Computed values

* clean Si(111)-2×2 with adatoms, band of the Si-P stretch of PH2 bonded to Si (mixed with the motion of the slab's own bonds; one mode per cell) at the reacting site after the step PH3(g) → PH2* + H* (at an adatom and the nearest rest atom (bare Si and bare Si)), 1.5 nm² supercell: r²SCAN+rVV10 (remark: the product may have lower forms) harmonic wavenumber 461 cm-1, harmonic frequency with H replaced by D 448 cm-1
* hydroxylated α-cristobalite SiO$_2$(101) (single silanols, 4.9 OH/nm²), gain peak (mostly the O-H stretch of hydrogen-bonded OH bonded to Si) in the infrared difference spectrum (after less before, reacting groups only, field normal to the surface, 20 cm-1 line width) of the step Mo(CO)6 → Mo(CO)5* + CO, 1.6 nm² supercell: r²SCAN+rVV10 (remark: such values missed their lab check in r2SCAN+rVV10; the product may have lower forms) harmonic wavenumber 3715 cm-1